Computed values

With HSEsol, we obtain for orthorhombic TiIr2 (space group Cmmm) a density of states within about 0.2 eV of the Fermi level of 0.422 states/eV per atom.